First-principles data

According to rev-vdW-DF2, SiH<sub>3</sub>CH<sub>3</sub> adsorbed on Si-terminated NbSi<sub>2</sub>(10-12) with 13.7 × 10¹⁴ atoms/cm² of predeposited Si (lateral cell area: 1.53 nm²) (remark: this method missed its lab check on clean surfaces; the layer has a lower arrangement that the search missed) has an adsorption energy (negative if bound) of -0.38 eV. According to PBEsol, ZrO<sub>2</sub> with the monoclinic P21/c structure and dual cation substitution by Sr (3.12%) and Nb (6.25%) (cell and ions relaxed to zero stress, single Zr<sub>29</sub>Nb<sub>2</sub>SrO<sub>64</sub> SQS cell) has a mean static permittivity (at fixed strain) of 21.9, a lowest principal static permittivity (at fixed strain) of 17.4, a middle principal static permittivity (at fixed strain) of 23.0 and a highest principal static permittivity (at fixed strain) of 25.1. According to harmonic transition-state theory on rev-vdW-DF2, the bond-breaking step MoCl<sub>4</sub>* → MoCl<sub>3</sub>* + Cl* on aluminum-precovered molybdenum (321), 5.4 Al nm⁻² (lateral cell area: 1.11 nm²) (remark: this method missed its lab check on clean surfaces' barriers; may be too fast, as any rise to the separated fragments isn't counted) has a log10 of the reaction probability per collision from the gas (300 °C) of 0.0. At the rev-vdW-DF2 level, the reaction AlH3(N(CH3)3)* → AlH2(N(CH3)3)* + H* on Rh(111) precovered with 11.9 Al per nm² (1.01 nm² cell) (remark: the barrier may be too high, as the path starts above the reactants' lowest state; the surface itself rearranges; the layer rearranges into a higher form than its reference, and a lower one may exist; the search may have missed a lower arrangement of the layer) shows a Al-H distance in the transition state (breaking bond) of 2.60 Å, a magnitude of the transition state's imaginary frequency (rigid slab) of 373 cm-1, a net Bader charge on the adsorbate in the transition state of -0.04 e and a zero-point correction to the forward barrier of -0.02 eV. According to LAK on r²SCAN geometries, a Zn atom (bonded to 4 O at 1.96 to 2.02 Å) in a-Ga-Zn-O (cation ratio Ga:Zn = 1:5) (defect-free quenched configuration #4) (remark: such values missed their lab check; a learned potential made the glass; the sign means little, as η is near 1) has a quadrupole coupling C_Q of ⁶⁷Zn of 5.8 MHz. At the optB88-vdW//rev-vdW-DF2 level, the reaction AlH(CH3)2* → AlH(CH3)* + CH3* on Al/Ru-terminated RuAl(110) (remark: the same calculation in rev-vdW-DF2 missed its lab check; it probably has a faster way to split; the saddle is mainly another motion than the bond's breaking) shows an activation barrier from the adsorbed reactant of 0.07 eV and an energy of the transition state relative to the gas-phase reactant of -2.61 eV. According to rev-vdW-DF2 with HSE06 band edges, Au on Dy's site in Dy2O3 (Ia-3) (on the 24d site with 6 O neighbours at a mean 2.28 Å, with the pure elements as reservoirs) (remark: the guest's 4f shell is frozen; not checked against measurements) has a formation energy with Fermi level in mid gap of 9.75 eV and a most stable charge with Fermi level in mid gap of -2 e. At the optB88-vdW//rev-vdW-DF2 level, the reaction H2O* → OH* + H* on Ru(0001) precovered with 1.3 dmpd per nm² (1.59 nm² cell, dmpd: 2,4-dimethylpentadienyl) (remark: the same calculation in rev-vdW-DF2 missed its lab check on clean surfaces' barriers) shows an activation barrier from the adsorbed reactant of 0.70 eV and a reverse activation barrier from the separately adsorbed products of 1.13 eV. At the CCSD(T)//ωB97X-D3(BJ) level, the CO⁺ + Ni(CO)(N<sub>2</sub>) + 2e⁻ fragmentation channel of gas-phase Ni(CO)<sub>2</sub>(N<sub>2</sub>) under electron impact (remark: not checked against measurements; some of this molecule's thresholds have a large triples correction) shows a thermochemical threshold energy at 0 K of 15.36 eV. According to HSE06 on r²SCAN geometries, a Zn atom (bonded to 4 O; 3.37 Å from the defect) at an O vacancy holding one H (charge +1; as H on metal; the missing O was bonded to 1 Ga and 2 Zn; nearest metals Zn at 1.8 Å, Ga at 1.8 Å, Ga at 2.8 Å, Zn at 2.9 Å and Zn at 3.4 Å) in a-In–Ga–Zn–O with cation ratio In:Ga:Zn = 1:3:6 (remark: such values missed their lab check; a learned potential made the glass; the sign means little, as η is near 1) has a quadrupole coupling C_Q of ⁶⁷Zn of -15.5 MHz. At the r²SCAN+rVV10//rev-vdW-DF2 level, W((CH3)3CN)2(N(CH3)2)2 adsorbed on Si-terminated tetragonal WSi2(112) (remark: the same calculation in rev-vdW-DF2 missed its lab check on binding energies) shows a harmonic free energy of adsorption at 10 Pa (200 °C) of -1.65 eV, a harmonic free energy of adsorption at 10 Pa (300 °C) of -1.26 eV and a harmonic free energy of adsorption at 10 Pa (400 °C) of -0.87 eV. According to HSE06 ΔSCF on r²SCAN+rVV10 geometries, a Cl atom (bonded to Si, and to Mg of the surface; Cl-Si 2.11 Å, Cl-surface Mg 2.75 Å) of intact adsorbed SiHCl3 on bare, unpassivated (100) MgO (adsorption density 0.71 nm⁻²) (remark: not checked against measurements; a bond of the surface opens) has a core-level Cl 2p3/2 binding-energy shift (relative to Cl bonded to Si in gaseous SiHCl3) of -2.44 eV. At the PBE0-D3(BJ)//ωB97X-D3(BJ) level, the exit-channel complex of the protolysis SiF<sub>3</sub>NH<sub>2</sub>(g) + NH<sub>3</sub>(g) → SiF<sub>2</sub>(NH<sub>2</sub>)<sub>2</sub>(g) + HF(g) (singlet state) (remark: not checked against measurements) shows an enthalpy at 298 K relative to the separated reactants of 29.5 kJ/mol. According to B2GP-PLYP-D3(BJ)//ωB97X-D3(BJ), the gas-phase dissociative electron attachment e⁻ + YCl2(NHtBu) → YCl2⁻ + NHtBu (remark: not checked against measurements) has a thermochemical threshold energy at 0 K of 2.58 eV. At the RPBE + harmonic transition-state theory on rescaled r²SCAN geometries and vibrations level, B<sub>i</sub> diffusion in Mo<sub>3</sub>Si (Pm-3n, #223) (p(B<sub>2</sub>H<sub>6</sub>) = p(H<sub>2</sub>) = 1 bar, assuming a dilute solution and no compound formation) (remark: not checked against measurements) shows a log10 of the permeability in atoms/(m s) (100 °C) of -18.7, a log10 of the permeability in atoms/(m s) (400 °C) of 2.1 and a log10 of the permeability in atoms/(m s) (800 °C) of 11.8. According to HSE06 + one-dimensional multiphonon theory, Fe on Ti's site in rutile TiO2 (P42/mnm) (net spin 3 μB at charge +1 and 4 μB at charge 0) (remark: one charge is never the lowest (negative U); the spin is unsure; a lower electronic state was found; depends on the cell's size; from an extrapolated curve; other routes probably dominate; such values missed their lab check badly, and real capture can be far faster) has a direct multiphonon capture cross-section at 300 K (electron capture at charge +1) of 3.5e-22 cm², a direct multiphonon capture cross-section at 150 K (electron capture at charge +1) of 3.2e-23 cm², a direct multiphonon capture cross-section at 450 K (electron capture at charge +1) of 3.1e-21 cm², a direct multiphonon capture coefficient at 300 K (electron capture at charge +1) of 4.3e-15 cm³/s and an activation energy of the capture cross-section near 300 K (electron capture at charge +1) of 0.13 eV.